Computed values

Within PBEsol ΔSCF on r2SCAN+rVV10 geometries, a Cl atom (in Cl3Ti; bonded to Ti; one of 2 alike) of the adsorbed product of the step O-H* + TiCl4 → O-TiCl3* + HCl on amorphous InGaZnO₄ with 6.9 OH groups/nm² (adsorption density 0.86 nm⁻²) (remark: not checked against measurements; one small patch, and a learned potential made the glass; the surface is metastable, as it has a lower form; the product may have lower forms) is found to have a Cl 2p3/2 core-level shift with respect to Ti-bound Cl in gaseous TiCl₄ of -2.62 eV.